Relaxed structures from a DFT study of Ag on Nb's site at the 1/2⟨111⟩ 71° mixed dislocation in Nb (Im-3m)

They can include metastable forms and reference structures, such as a clean host or a free molecule. Learned potentials proposed many of the starting structures, and made any amorphous part.

The host alone in the dipole's cell (Nb414), relaxed in PBEsol:
414
Lattice="30.7444 0 -0.4724 1.2565 27.8429 0.4441 0 0 8.5031" pbc="T T T"
Nb 22.261 0.869 -0.158
Nb 30.171 14.878 -0.202
Nb 30.589 0.987 -0.06
Nb 26.394 3.085 -0.129
Nb 18.149 3.307 -0.141
Nb 22.319 5.407 -0.131
Nb 30.457 5.461 -0.127
Nb 26.358 7.661 -0.135
Nb 18.396 7.866 -0.108
Nb 22.403 10.064 -0.129
Nb 30.255 10.107 -0.138
Nb 26.314 12.347 -0.138
Nb 18.602 12.674 -0.057
Nb 22.436 14.836 -0.087
Nb 14.752 10.514 -0.018
Nb 18.715 17.519 0.042
Nb 10.872 8.431 0.123
Nb 10.966 13.136 0.099
Nb 14.827 15.341 0.065
Nb 19.083 22.246 0.083
Nb 7.105 10.688 0.186
Nb 3.264 12.769 0.234
Nb 23.456 24.222 0.204
Nb 19.292 26.696 0.184
Nb 3.557 7.941 0.307
Nb 3.998 3.44 0.402
Nb 8.165 5.905 0.442
Nb 27.677 26.411 0.352
Nb 27.799 21.94 0.467
Nb 8.289 1.437 0.559
Nb 16.674 1.157 0.728
Nb 12.51 3.631 0.707
Nb 28.869 17.155 0.727
Nb 25.028 0.812 0.814
Nb 20.915 3.177 0.809
Nb 29.147 3.159 0.826
Nb 25.023 5.361 0.809
Nb 16.885 5.607 0.83
Nb 29.028 7.71 0.812
Nb 21.032 7.76 0.817
Nb 25.02 9.994 0.808
Nb 28.905 12.417 0.794
Nb 21.147 12.513 0.847
Nb 25.007 14.714 0.813
Nb 25.105 19.421 0.789
Nb 17.26 10.335 0.871
Nb 21.224 17.34 0.931
Nb 13.279 8.176 0.956
Nb 13.538 13.018 1
Nb 17.373 15.18 0.969
Nb 9.659 15.501 1.049
Nb 5.718 17.738 1.05
Nb 13.569 17.788 1.04
Nb 17.575 19.987 1.021
Nb 9.613 20.188 1.047
Nb 21.863 22.117 1.043
Nb 5.512 22.385 1.038
Nb 13.65 22.444 1.043
Nb 1.223 24.404 0.982
Nb 9.574 24.763 1.041
Nb 5.377 26.858 0.972
Nb 9.675 10.825 1.059
Nb 5.803 12.966 1.114
Nb 1.671 19.904 1.078
Nb 17.818 24.546 1.053
Nb 13.705 26.983 1.07
Nb 6.088 8.137 1.176
Nb 1.966 15.075 1.151
Nb 22.105 26.534 1.169
Nb 2.453 5.571 1.292
Nb 2.082 10.26 1.252
Nb 26.288 24.153 1.263
Nb 2.664 1.147 1.396
Nb 6.842 3.615 1.421
Nb 30.477 26.536 1.358
Nb 30.723 22.138 1.488
Nb 11.069 1.441 1.576
Nb 31.373 17.388 1.604
Nb 19.481 0.996 1.702
Nb 15.344 3.463 1.724
Nb 11.181 5.919 1.677
Nb 27.601 14.728 1.735
Nb 27.799 0.863 1.79
Nb 23.657 3.092 1.753
Nb 27.733 5.382 1.756
Nb 19.611 5.498 1.764
Nb 23.688 7.681 1.753
Nb 15.797 7.991 1.822
Nb 27.645 10.01 1.756
Nb 19.812 10.186 1.781
Nb 23.72 12.387 1.764
Nb 23.726 17.131 1.813
Nb 27.474 19.428 1.75
Nb 12.248 10.722 1.935
Nb 16.075 12.85 1.887
Nb 19.9 15.004 1.86
Nb 20.176 19.863 1.926
Nb 8.502 8.416 1.996
Nb 8.373 13.119 2.011
Nb 4.502 15.269 2.04
Nb 12.253 15.465 1.982
Nb 16.161 17.667 1.966
Nb 8.327 17.837 1.99
Nb 4.288 20.036 1.993
Nb 12.283 20.17 1.993
Nb 16.358 22.355 1.983
Nb 8.236 22.465 1.99
Nb 20.622 24.391 2.022
Nb 4.04 24.561 1.959
Nb 12.311 24.758 1.993
Nb 16.486 26.857 2.045
Nb 8.168 26.983 1.956
Nb 4.601 10.456 2.142
Nb 24.782 21.933 2.066
Nb 0.938 7.809 2.225
Nb 0.727 12.575 2.179
Nb 24.897 26.41 2.169
Nb 1.182 3.284 2.259
Nb 5.244 5.707 2.257
Nb 29.123 24.231 2.323
Nb 5.489 1.309 2.388
Nb 9.678 3.696 2.482
Nb 13.861 1.319 2.578
Nb 30.171 14.878 2.633
Nb 29.886 19.706 2.571
Nb 22.261 0.869 2.676
Nb 26.394 3.085 2.705
Nb 18.149 3.307 2.693
Nb 22.319 5.407 2.703
Nb 30.457 5.461 2.708
Nb 14.103 5.736 2.703
Nb 26.358 7.661 2.699
Nb 18.396 7.866 2.726
Nb 22.403 10.064 2.706
Nb 30.255 10.107 2.696
Nb 26.314 12.347 2.696
Nb 22.436 14.836 2.747
Nb 26.298 17.023 2.688
Nb 30.589 0.987 2.774
Nb 14.752 10.514 2.816
Nb 18.602 12.674 2.778
Nb 22.696 19.679 2.793
Nb 2.557 26.697 2.823
Nb 10.966 13.136 2.933
Nb 14.827 15.34 2.9
Nb 18.714 17.519 2.876
Nb 10.952 17.855 2.938
Nb 6.943 20.136 2.934
Nb 14.939 20.092 2.929
Nb 19.083 22.246 2.917
Nb 2.771 22.274 2.927
Nb 10.946 22.489 2.937
Nb 6.821 24.687 2.921
Nb 15.053 24.675 2.938
Nb 10.939 27.037 2.932
Nb 10.872 8.431 2.958
Nb 7.105 10.689 3.02
Nb 7.068 15.429 2.952
Nb 3.148 17.584 2.966
Nb 23.456 24.222 3.038
Nb 19.292 26.696 3.018
Nb 3.557 7.941 3.141
Nb 3.264 12.769 3.068
Nb 3.998 3.44 3.236
Nb 27.678 26.411 3.187
Nb 8.165 5.905 3.276
Nb 27.799 21.94 3.301
Nb 8.289 1.437 3.393
Nb 12.509 3.631 3.541
Nb 25.028 0.812 3.648
Nb 16.674 1.157 3.562
Nb 20.915 3.177 3.643
Nb 25.023 5.361 3.643
Nb 29.028 7.71 3.647
Nb 25.02 9.994 3.642
Nb 28.905 12.417 3.629
Nb 25.007 14.714 3.647
Nb 28.869 17.155 3.561
Nb 25.104 19.421 3.623
Nb 29.147 3.159 3.66
Nb 16.885 5.607 3.664
Nb 21.032 7.76 3.652
Nb 17.26 10.335 3.705
Nb 21.147 12.513 3.681
Nb 13.28 8.177 3.79
Nb 13.538 13.018 3.834
Nb 17.373 15.18 3.803
Nb 21.224 17.34 3.766
Nb 1.223 24.404 3.816
Nb 5.377 26.857 3.806
Nb 9.676 10.825 3.894
Nb 5.803 12.967 3.948
Nb 9.659 15.501 3.884
Nb 5.718 17.738 3.884
Nb 13.569 17.788 3.875
Nb 1.671 19.903 3.912
Nb 17.576 19.986 3.855
Nb 9.613 20.188 3.881
Nb 21.863 22.117 3.878
Nb 5.511 22.385 3.873
Nb 13.65 22.444 3.878
Nb 17.818 24.546 3.888
Nb 9.574 24.763 3.875
Nb 13.705 26.983 3.904
Nb 6.088 8.137 4.011
Nb 1.966 15.074 3.985
Nb 22.104 26.534 4.003
Nb 2.453 5.571 4.126
Nb 2.081 10.26 4.086
Nb 26.288 24.153 4.097
Nb 2.664 1.147 4.23
Nb 30.477 26.535 4.193
Nb 6.842 3.615 4.256
Nb 30.723 22.138 4.323
Nb 11.069 1.441 4.411
Nb 31.373 17.388 4.439
Nb 19.481 0.996 4.536
Nb 11.181 5.919 4.512
Nb 27.799 0.863 4.624
Nb 23.657 3.092 4.588
Nb 15.344 3.463 4.558
Nb 27.733 5.382 4.59
Nb 19.611 5.498 4.598
Nb 23.688 7.681 4.587
Nb 27.645 10.01 4.59
Nb 19.812 10.186 4.615
Nb 23.72 12.387 4.598
Nb 27.601 14.728 4.569
Nb 23.726 17.131 4.647
Nb 27.474 19.429 4.585
Nb 15.797 7.991 4.656
Nb 16.075 12.85 4.721
Nb 19.9 15.004 4.695
Nb 8.502 8.416 4.83
Nb 12.248 10.722 4.769
Nb 8.373 13.119 4.846
Nb 12.253 15.465 4.816
Nb 16.161 17.667 4.8
Nb 8.327 17.837 4.824
Nb 20.176 19.863 4.76
Nb 4.288 20.036 4.827
Nb 12.283 20.17 4.828
Nb 16.358 22.354 4.817
Nb 8.236 22.465 4.825
Nb 4.04 24.561 4.794
Nb 12.311 24.758 4.828
Nb 8.168 26.983 4.79
Nb 4.502 15.269 4.874
Nb 24.783 21.933 4.9
Nb 20.622 24.391 4.857
Nb 16.486 26.857 4.879
Nb 4.601 10.456 4.977
Nb 0.727 12.575 5.013
Nb 24.897 26.41 5.004
Nb 1.182 3.284 5.094
Nb 5.244 5.707 5.091
Nb 0.938 7.809 5.06
Nb 5.489 1.309 5.222
Nb 29.123 24.231 5.158
Nb 9.678 3.696 5.316
Nb 13.861 1.319 5.412
Nb 29.886 19.706 5.406
Nb 22.261 0.869 5.511
Nb 26.394 3.085 5.54
Nb 18.149 3.307 5.528
Nb 22.319 5.407 5.537
Nb 30.457 5.461 5.542
Nb 14.103 5.736 5.537
Nb 26.358 7.661 5.533
Nb 22.403 10.064 5.54
Nb 30.254 10.107 5.531
Nb 26.314 12.347 5.531
Nb 30.171 14.878 5.467
Nb 26.298 17.023 5.522
Nb 30.589 0.987 5.609
Nb 18.396 7.866 5.561
Nb 18.602 12.674 5.612
Nb 22.436 14.835 5.582
Nb 22.696 19.679 5.627
Nb 14.752 10.514 5.65
Nb 14.827 15.341 5.734
Nb 18.715 17.519 5.71
Nb 2.557 26.697 5.657
Nb 10.872 8.432 5.792
Nb 10.966 13.136 5.768
Nb 7.068 15.429 5.786
Nb 3.148 17.584 5.801
Nb 10.952 17.855 5.772
Nb 6.943 20.136 5.768
Nb 14.939 20.092 5.763
Nb 19.083 22.246 5.751
Nb 2.771 22.274 5.761
Nb 10.946 22.489 5.772
Nb 6.821 24.687 5.755
Nb 15.053 24.675 5.772
Nb 10.939 27.037 5.767
Nb 7.105 10.689 5.855
Nb 3.264 12.769 5.902
Nb 23.456 24.222 5.872
Nb 19.292 26.696 5.853
Nb 3.557 7.941 5.976
Nb 27.677 26.411 6.021
Nb 3.998 3.44 6.071
Nb 8.165 5.905 6.11
Nb 27.799 21.941 6.135
Nb 8.289 1.437 6.228
Nb 16.674 1.157 6.397
Nb 12.509 3.63 6.376
Nb 28.869 17.155 6.395
Nb 25.028 0.812 6.483
Nb 20.915 3.177 6.477
Nb 29.147 3.159 6.494
Nb 25.023 5.361 6.478
Nb 16.885 5.607 6.499
Nb 29.027 7.71 6.481
Nb 21.032 7.76 6.486
Nb 25.02 9.994 6.477
Nb 17.26 10.335 6.54
Nb 28.905 12.417 6.463
Nb 21.147 12.513 6.515
Nb 25.007 14.714 6.482
Nb 25.104 19.421 6.458
Nb 13.28 8.177 6.625
Nb 17.373 15.18 6.638
Nb 21.224 17.34 6.6
Nb 5.377 26.858 6.64
Nb 9.675 10.825 6.728
Nb 13.538 13.018 6.668
Nb 9.659 15.501 6.718
Nb 5.718 17.738 6.718
Nb 13.569 17.788 6.709
Nb 1.671 19.903 6.747
Nb 17.575 19.987 6.689
Nb 9.613 20.188 6.715
Nb 21.863 22.117 6.712
Nb 5.512 22.385 6.707
Nb 13.65 22.444 6.712
Nb 1.223 24.404 6.65
Nb 17.817 24.546 6.722
Nb 9.574 24.763 6.71
Nb 13.705 26.983 6.739
Nb 6.088 8.137 6.845
Nb 5.803 12.967 6.782
Nb 1.966 15.074 6.819
Nb 22.105 26.534 6.837
Nb 2.082 10.26 6.921
Nb 26.288 24.153 6.932
Nb 2.453 5.571 6.96
Nb 30.477 26.536 7.027
Nb 2.664 1.147 7.064
Nb 6.842 3.615 7.09
Nb 11.069 1.441 7.245
Nb 30.723 22.138 7.157
Nb 11.181 5.919 7.346
Nb 31.374 17.388 7.273
Nb 19.481 0.996 7.37
Nb 23.657 3.092 7.422
Nb 15.344 3.463 7.393
Nb 27.733 5.382 7.425
Nb 19.61 5.498 7.433
Nb 23.688 7.681 7.421
Nb 27.645 10.01 7.425
Nb 19.812 10.186 7.45
Nb 23.72 12.387 7.433
Nb 27.601 14.728 7.404
Nb 27.474 19.429 7.419
Nb 27.799 0.863 7.459
Nb 15.797 7.991 7.49
Nb 19.9 15.004 7.529
Nb 23.726 17.131 7.481
Nb 12.248 10.722 7.603
Nb 16.075 12.85 7.556
Nb 16.161 17.667 7.634
Nb 20.176 19.863 7.595
Nb 4.041 24.561 7.628
Nb 8.168 26.983 7.625
Nb 8.502 8.416 7.665
Nb 8.373 13.119 7.68
Nb 4.502 15.269 7.708
Nb 12.253 15.465 7.651
Nb 8.327 17.837 7.658
Nb 4.288 20.036 7.662
Nb 12.283 20.17 7.662
Nb 24.782 21.933 7.735
Nb 16.358 22.355 7.651
Nb 8.236 22.465 7.659
Nb 20.622 24.391 7.691
Nb 12.311 24.758 7.662
Nb 16.486 26.857 7.713
Nb 4.601 10.456 7.811
Nb 0.727 12.575 7.847
Nb 24.897 26.41 7.838
Nb 1.182 3.284 7.928
Nb 5.244 5.707 7.926
Nb 0.938 7.81 7.894
Nb 29.123 24.231 7.992
Nb 5.489 1.31 8.056
Nb 13.861 1.319 8.246
Nb 9.678 3.696 8.15
Nb 29.886 19.706 8.24
Nb 14.103 5.736 8.371
Nb 26.298 17.023 8.357
Nb 22.696 19.679 8.462
Nb 2.557 26.697 8.491
Nb 7.068 15.429 8.62
Nb 3.148 17.584 8.635
Nb 10.952 17.855 8.606
Nb 6.943 20.136 8.602
Nb 14.939 20.092 8.598
Nb 2.771 22.274 8.595
Nb 10.946 22.489 8.606
Nb 6.821 24.687 8.589
Nb 15.053 24.675 8.607
Nb 10.939 27.037 8.601

The defect in the dipole's cell (AgNb413), relaxed in PBEsol with the first 225 atoms held:
414
Lattice="30.7444 0 -0.4724 1.2565 27.8429 0.4441 0 0 8.5031" pbc="T T T"
Nb 26.394 3.085 -0.128
Nb 18.149 3.307 -0.14
Nb 22.319 5.407 -0.131
Nb 30.457 5.461 -0.126
Nb 26.357 7.661 -0.135
Nb 18.396 7.866 -0.108
Nb 14.752 10.514 -0.018
Nb 10.872 8.431 0.123
Nb 10.966 13.136 0.099
Nb 14.827 15.341 0.065
Nb 7.105 10.689 0.186
Nb 3.557 7.941 0.307
Nb 3.998 3.44 0.402
Nb 8.165 5.905 0.442
Nb 8.289 1.437 0.559
Nb 16.674 1.158 0.729
Nb 12.51 3.631 0.707
Nb 20.915 3.177 0.809
Nb 29.146 3.159 0.826
Nb 25.023 5.361 0.81
Nb 16.885 5.607 0.83
Nb 29.027 7.71 0.813
Nb 21.031 7.76 0.818
Nb 17.26 10.335 0.872
Nb 13.279 8.176 0.956
Nb 13.538 13.018 1
Nb 9.66 15.501 1.049
Nb 13.57 17.788 1.04
Nb 9.613 20.188 1.047
Nb 13.65 22.444 1.043
Nb 9.574 24.763 1.041
Nb 5.377 26.858 0.972
Nb 9.675 10.825 1.059
Nb 13.706 26.983 1.07
Nb 6.088 8.137 1.176
Nb 2.453 5.571 1.292
Nb 2.664 1.147 1.396
Nb 6.842 3.615 1.421
Nb 11.069 1.441 1.576
Nb 19.48 0.996 1.702
Nb 15.344 3.463 1.724
Nb 11.181 5.919 1.677
Nb 23.657 3.092 1.754
Nb 27.733 5.382 1.756
Nb 19.61 5.498 1.765
Nb 23.688 7.681 1.753
Nb 15.797 7.991 1.822
Nb 19.812 10.186 1.781
Nb 12.248 10.722 1.935
Nb 16.075 12.85 1.887
Nb 8.502 8.416 1.996
Nb 8.373 13.119 2.012
Nb 12.254 15.465 1.982
Nb 16.162 17.668 1.966
Nb 8.328 17.838 1.99
Nb 12.283 20.17 1.993
Nb 16.358 22.355 1.983
Nb 8.236 22.465 1.99
Nb 12.312 24.758 1.993
Nb 16.486 26.857 2.045
Nb 8.168 26.983 1.956
Nb 4.601 10.456 2.142
Nb 0.938 7.81 2.226
Nb 1.182 3.284 2.259
Nb 5.244 5.707 2.257
Nb 5.489 1.309 2.388
Nb 9.678 3.696 2.482
Nb 13.861 1.32 2.578
Nb 26.394 3.085 2.706
Nb 18.149 3.307 2.694
Nb 22.319 5.407 2.704
Nb 30.457 5.461 2.708
Nb 14.103 5.736 2.703
Nb 26.357 7.661 2.7
Nb 18.396 7.866 2.727
Nb 14.752 10.515 2.816
Nb 10.966 13.136 2.933
Nb 14.827 15.341 2.9
Nb 10.952 17.855 2.938
Nb 14.94 20.092 2.929
Nb 10.946 22.489 2.937
Nb 6.821 24.687 2.921
Nb 15.053 24.675 2.938
Nb 10.939 27.037 2.932
Nb 10.872 8.432 2.958
Nb 7.105 10.689 3.02
Nb 3.557 7.941 3.141
Nb 3.998 3.44 3.236
Nb 8.165 5.905 3.276
Nb 8.289 1.437 3.393
Nb 12.509 3.631 3.541
Nb 16.674 1.158 3.563
Nb 20.915 3.177 3.643
Nb 25.023 5.361 3.644
Nb 29.027 7.71 3.647
Nb 29.146 3.159 3.66
Nb 16.885 5.607 3.665
Nb 21.031 7.76 3.652
Nb 17.26 10.335 3.706
Nb 13.28 8.177 3.79
Nb 13.538 13.018 3.834
Nb 5.377 26.858 3.806
Nb 9.676 10.825 3.894
Nb 9.66 15.501 3.884
Nb 13.57 17.788 3.875
Nb 9.613 20.188 3.881
Nb 13.65 22.444 3.878
Nb 9.574 24.763 3.875
Nb 13.706 26.983 3.904
Nb 6.088 8.137 4.011
Nb 2.453 5.571 4.126
Nb 2.664 1.147 4.23
Nb 6.842 3.615 4.256
Nb 11.069 1.441 4.411
Nb 19.48 0.996 4.537
Nb 11.181 5.919 4.512
Nb 23.656 3.092 4.588
Nb 15.344 3.463 4.558
Nb 27.733 5.382 4.591
Nb 19.61 5.498 4.599
Nb 23.688 7.681 4.587
Nb 19.812 10.186 4.616
Nb 15.797 7.991 4.657
Nb 16.075 12.85 4.722
Nb 8.502 8.416 4.83
Nb 12.248 10.722 4.769
Nb 8.373 13.119 4.846
Nb 12.254 15.465 4.816
Nb 16.162 17.668 4.8
Nb 8.328 17.838 4.824
Nb 12.283 20.17 4.828
Nb 16.358 22.355 4.817
Nb 8.236 22.465 4.825
Nb 12.312 24.758 4.828
Nb 8.168 26.983 4.79
Nb 16.486 26.857 4.879
Nb 4.601 10.456 4.977
Nb 1.182 3.284 5.094
Nb 5.244 5.707 5.091
Nb 0.938 7.81 5.06
Nb 5.489 1.309 5.222
Nb 9.678 3.696 5.316
Nb 13.861 1.319 5.412
Nb 26.393 3.085 5.54
Nb 18.149 3.307 5.528
Nb 22.319 5.407 5.538
Nb 30.457 5.461 5.543
Nb 14.103 5.736 5.537
Nb 26.357 7.661 5.534
Nb 18.396 7.866 5.561
Nb 14.752 10.514 5.65
Nb 14.827 15.341 5.734
Nb 10.872 8.432 5.792
Nb 10.966 13.136 5.768
Nb 10.952 17.856 5.772
Nb 14.94 20.092 5.763
Nb 10.947 22.489 5.772
Nb 6.821 24.687 5.755
Nb 15.053 24.675 5.772
Nb 10.939 27.037 5.767
Nb 7.105 10.689 5.855
Nb 3.557 7.941 5.976
Nb 3.998 3.44 6.071
Nb 8.165 5.905 6.11
Nb 8.289 1.437 6.228
Nb 16.674 1.158 6.397
Nb 12.51 3.63 6.376
Nb 20.914 3.177 6.478
Nb 29.146 3.159 6.495
Nb 25.023 5.361 6.478
Nb 16.885 5.607 6.499
Nb 29.027 7.71 6.481
Nb 21.031 7.76 6.487
Nb 17.26 10.335 6.54
Nb 13.28 8.177 6.625
Nb 5.377 26.858 6.64
Nb 9.676 10.825 6.728
Nb 13.538 13.018 6.668
Nb 9.66 15.502 6.718
Nb 13.57 17.788 6.709
Nb 9.613 20.188 6.715
Nb 13.65 22.444 6.712
Nb 9.574 24.763 6.71
Nb 13.706 26.983 6.739
Nb 6.088 8.137 6.845
Nb 2.453 5.571 6.96
Nb 2.664 1.147 7.064
Nb 6.842 3.615 7.09
Nb 11.069 1.441 7.245
Nb 11.181 5.919 7.346
Nb 19.48 0.996 7.371
Nb 23.656 3.092 7.422
Nb 15.344 3.463 7.393
Nb 27.733 5.382 7.425
Nb 19.61 5.498 7.433
Nb 23.687 7.681 7.422
Nb 19.812 10.186 7.45
Nb 15.797 7.991 7.491
Nb 12.248 10.722 7.603
Nb 16.075 12.85 7.556
Nb 16.162 17.668 7.634
Nb 8.168 26.983 7.624
Nb 8.502 8.416 7.665
Nb 8.373 13.119 7.68
Nb 12.254 15.465 7.651
Nb 8.328 17.838 7.658
Nb 12.283 20.17 7.662
Nb 16.358 22.355 7.652
Nb 8.236 22.465 7.659
Nb 12.312 24.758 7.662
Nb 16.486 26.857 7.713
Nb 4.601 10.456 7.811
Nb 1.182 3.284 7.928
Nb 5.244 5.707 7.926
Nb 0.938 7.81 7.894
Nb 5.489 1.31 8.056
Nb 13.861 1.32 8.246
Nb 9.678 3.696 8.15
Nb 14.103 5.736 8.371
Nb 10.952 17.855 8.606
Nb 14.94 20.092 8.598
Nb 10.947 22.489 8.606
Nb 6.821 24.687 8.589
Nb 15.053 24.675 8.607
Nb 10.939 27.037 8.601
Nb 22.265 0.866 -0.162
Nb 30.162 14.89 -0.199
Nb 30.587 0.983 -0.062
Nb 22.403 10.065 -0.127
Nb 30.252 10.11 -0.137
Nb 26.313 12.354 -0.138
Nb 18.603 12.675 -0.055
Nb 22.437 14.841 -0.085
Nb 18.718 17.518 0.041
Nb 19.069 22.246 0.081
Nb 3.261 12.769 0.236
Nb 23.44 24.219 0.185
Nb 19.289 26.698 0.18
Nb 27.679 26.395 0.345
Nb 27.785 21.902 0.442
Nb 28.877 17.156 0.739
Nb 25.162 19.44 0.734
Nb 25.029 0.805 0.809
Nb 25.02 9.998 0.808
Nb 28.903 12.422 0.796
Nb 21.147 12.515 0.847
Nb 24.99 14.701 0.824
Nb 21.235 17.345 0.927
Nb 17.374 15.181 0.968
Nb 17.571 19.984 1.022
Nb 21.835 22.118 1.028
Nb 5.516 22.387 1.043
Nb 1.222 24.397 0.988
Nb 5.803 12.965 1.116
Nb 5.723 17.735 1.054
Nb 1.717 19.9 1.105
Nb 17.812 24.549 1.051
Nb 1.967 15.072 1.158
Nb 22.107 26.536 1.159
Nb 2.08 10.261 1.253
Nb 26.294 24.125 1.25
Nb 30.472 26.523 1.357
Nb 30.721 22.13 1.512
Nb 31.378 17.385 1.614
Nb 27.592 14.744 1.732
Nb 27.798 0.858 1.788
Nb 27.643 10.014 1.757
Nb 23.72 12.393 1.767
Nb 23.744 17.152 1.803
Nb 27.506 19.426 1.763
Nb 19.903 15.005 1.861
Nb 20.177 19.859 1.918
Nb 4.504 15.265 2.045
Nb 4.29 20.032 2
Nb 24.749 21.921 2.028
Nb 20.612 24.396 2.012
Nb 4.041 24.564 1.966
Nb 0.725 12.576 2.181
Nb 24.901 26.401 2.155
Nb 29.122 24.22 2.322
Nb 30.177 14.871 2.645
Nb 29.89 19.691 2.606
Nb 22.264 0.868 2.671
Nb 22.403 10.065 2.707
Nb 30.253 10.108 2.696
Nb 26.316 12.353 2.698
Nb 26.304 17.046 2.695
Nb 30.589 0.988 2.772
Nb 18.602 12.675 2.779
Nb 22.436 14.843 2.752
Nb 22.692 19.686 2.775
Nb 2.553 26.697 2.823
Nb 18.717 17.519 2.874
Nb 6.946 20.136 2.936
Nb 19.076 22.244 2.914
Nb 2.773 22.279 2.944
Nb 7.069 15.427 2.954
Nb 3.159 17.574 2.983
Nb 23.448 24.221 3.018
Nb 19.29 26.698 3.013
Nb 3.265 12.765 3.071
Nb 27.68 26.402 3.179
Nb 27.787 21.925 3.285
Nb 25.028 0.809 3.645
Nb 25.021 9.997 3.644
Nb 28.901 12.42 3.63
Nb 25.004 14.719 3.643
Nb 28.862 17.164 3.569
Nb 25.115 19.437 3.585
Nb 21.147 12.514 3.684
Nb 17.375 15.18 3.803
Nb 21.231 17.339 3.759
Nb 1.22 24.397 3.82
Nb 5.724 17.736 3.89
Nb 1.687 19.897 3.935
Nb 17.573 19.984 3.852
Nb 21.848 22.126 3.861
Nb 5.513 22.386 3.877
Nb 17.815 24.549 3.885
Nb 5.804 12.965 3.951
Nb 1.968 15.074 3.989
Nb 22.107 26.536 3.994
Nb 2.081 10.258 4.087
Nb 26.285 24.145 4.081
Nb 30.477 26.527 4.197
Nb 30.71 22.114 4.345
Nb 31.37 17.389 4.455
Nb 27.799 0.859 4.623
Nb 27.644 10.015 4.59
Nb 23.721 12.394 4.6
Nb 27.607 14.746 4.575
Nb 23.737 17.149 4.646
Nb 27.453 19.439 4.609
Nb 19.904 15.007 4.695
Nb 20.181 19.858 4.762
Nb 4.29 20.035 4.838
Nb 20.61 24.401 4.843
Nb 4.036 24.564 4.799
Nb 4.503 15.264 4.88
Nb 24.755 21.94 4.869
Nb 0.726 12.576 5.016
Nb 24.902 26.408 4.992
Nb 29.118 24.221 5.151
Nb 22.264 0.868 5.508
Nb 22.405 10.068 5.541
Nb 30.254 10.107 5.532
Nb 26.313 12.357 5.533
Nb 30.18 14.858 5.46
Nb 26.281 17.046 5.528
Nb 29.884 19.696 5.462
Nb 30.589 0.987 5.608
Nb 18.603 12.675 5.613
Nb 22.442 14.843 5.584
Nb 22.682 19.689 5.614
Nb 18.719 17.518 5.709
Nb 19.076 22.246 5.747
Nb 2.552 26.697 5.659
Nb 7.07 15.428 5.789
Nb 3.152 17.578 5.812
Nb 6.945 20.137 5.768
Nb 2.775 22.274 5.773
Nb 23.44 24.233 5.849
Nb 19.289 26.701 5.848
Nb 3.264 12.767 5.907
Nb 27.681 26.405 6.017
Nb 27.76 21.934 6.115
Nb 28.875 17.142 6.385
Nb 25.075 19.482 6.433
Nb 25.03 0.807 6.481
Nb 25.021 9.997 6.478
Nb 28.902 12.422 6.465
Nb 21.149 12.516 6.517
Nb 25.011 14.735 6.488
Nb 17.374 15.181 6.637
Nb 21.226 17.343 6.598
Nb 5.722 17.735 6.721
Nb 17.574 19.983 6.686
Nb 21.824 22.13 6.696
Nb 5.516 22.387 6.709
Nb 1.217 24.394 6.655
Nb 17.813 24.55 6.719
Nb 5.802 12.967 6.784
Nb 1.968 15.072 6.828
Nb 1.677 19.897 6.763
Nb 22.105 26.538 6.828
Nb 2.081 10.259 6.921
Nb 26.287 24.131 6.906
Nb 30.472 26.523 7.031
Nb 30.718 22.114 7.181
Nb 31.369 17.391 7.285
Nb 27.643 10.014 7.425
Nb 23.719 12.391 7.43
Nb 27.594 14.741 7.406
Ag 27.524 19.362 7.43
Nb 27.798 0.858 7.457
Nb 19.903 15.006 7.529
Nb 23.744 17.162 7.479
Nb 20.169 19.864 7.597
Nb 4.039 24.562 7.633
Nb 4.505 15.266 7.714
Nb 4.302 20.037 7.663
Nb 24.688 21.966 7.702
Nb 20.609 24.398 7.68
Nb 24.904 26.402 7.825
Nb 0.725 12.575 7.855
Nb 29.105 24.193 7.991
Nb 29.994 19.706 8.303
Nb 26.294 17.015 8.379
Nb 22.711 19.688 8.455
Nb 2.552 26.695 8.492
Nb 7.07 15.428 8.624
Nb 3.162 17.574 8.643
Nb 6.948 20.136 8.607
Nb 2.787 22.283 8.604
